Calculated properties

When Be2MgP2 in #164 is calculated with an independent-particle absorption spectrum (r2SCAN, shifted to HSE06's gap), the independent-particle electronic dielectric constant is 8.57, the long-wavelength birefringence in the independent-particle approximation is 0.075, the independent-particle refractive index in the long-wavelength limit is 2.93, the polarization-dependent absorption edge shift is 0.17 eV and the calculated absorption onset relative to the band gap is 2.51 eV. We ran r2SCAN+rVV10 with independent particles and HSE06's gap on tetragonal BaO2 in #139 and found that its independent-particle electronic dielectric constant is 3.32, its ν_d is 51.0, its polarization-dependent absorption edge shift is 0.07 eV and its α at λ = 589 nm is 0.00 per μm. When PtRhSBr5 in P-1 (gap: HSE06, wavelength: 589, thickness: 500) is calculated with r2SCAN+rVV10 with independent particles and HSE06's gap, the independent-particle electronic dielectric constant is 7.64. We ran r2SCAN with independent particles and r2SCAN's gap on AuSbTe in #15 (gap: own, wavelength: 589, thickness: 500) and found that its independent-particle electronic dielectric constant is 29.55.